Hf6VBi2 (P31m) / PBEsol / N(E) within ~0.4 eV of EF 0.765 states/eV per atom
TaTe5 (Cmcm) / HSE06+D3(BJ) / N(E) within ~0.4 eV of EF 0.391 states/eV per atom
MoPd2Ge3 (Pmc2_1) / PBEsol / N(E) within ~0.4 eV of EF 0.301 states/eV per atom
TiNb2As (P1) / r2SCAN+SOC / N(E) within ~0.4 eV of EF 0.744 states/eV per atom
PtTe (R-3m), Pt-site Zr (Zr_Pt), 1 of 14 replaced / TM / N(E) within ~0.4 eV of EF 0.480 states/eV per atom
Y6FeSb2 (P-62m), Si substituting for Sb, 1 in 6 / r2SCAN / N(E) within ~0.4 eV of EF 0.732 states/eV per atom / spin polarization P close to the Fermi level 2.02 % / total spin moment ms of the cell 2.454 μ_B / maximum local spin moment 2.798 μ_B
LaScTiIr2 (I-4m2), Sc-site Hf (Hf_Sc), 1 of 5 replaced / r2SCAN (remark: doubtful: the average over energy may be far from the value at the Fermi level itself, and can even change the other way) / N(E) within ~0.4 eV of EF 0.878 states/eV per atom
Sr3CaPd4P4 (Pmm2) / LDA / N(E) within ~0.4 eV of EF 0.468 states/eV per atom